Calculated properties

Ir2Mg4GeSi [P-6m2, #187]
functional: HSE06 hybrid DFT
calculated band gap: 0.0 eV

PbCdCa(10-10) surface [P-62m, #189], 6.7 Å film
functional: r2SCAN meta-GGA
calculated band gap: 0.0 eV

In2NiY6 [P-62m, #189], Ta substituting for Y (Ta_Y) (14-fold site), 1 in 18
functional: rev-vdW-DF2
remark: doubtful: it includes the strain energy of another functional's geometry
substitution energy E_sub: 1.2 eV

Mn3Nb2Ti [P4/mmm, #123]
functional: DFT (PBEsol)
a-axis lattice constant: 3.003 Å
c-axis length: 8.978 Å
ρ: 8.176 g cm⁻³
average nearest-neighbor distance: 2.592 Å
minimum nearest-neighbour distance: 2.587 Å

Pb2Cd2RbCs3 [Pm, #6], In substituting for Pb (In_Pb) (site 2 of 2), 1 in 8
functional: SOGGA
remark: doubtful: it includes the strain energy of another functional's geometry
substitution energy E_sub: 0.7 eV

NiPt3Fe4(1 1 0) surface [P4/mmm, #123], 5.6 Å film
functional: SOGGA
work function: 5.0 eV

Nb4SrLi3O12 [Im-3, #204], N substituting for O (N_O), 1 in 24
functional: HSE06 hybrid DFT
DOS near E_F (about ±0.4 eV): 0.099 states/eV per atom

K2RbOCl [P4/mbm, #127]
functional: DFT (PBEsol)
remark: doubtful
ε_s: 12